{"formula": "Pt₃Au₂", "sg": "R-3m", "case": "(10-11) slab, 9.7 Å slab", "xc": "TASK", "workfunction [eV]": 5.15}